Computed values

When sodium yttrium double carbonate (NaY(CO$_{3}$)$_{2}$) (space group #160) is calculated with HSE06, the volume is 11.5 Å³/atom.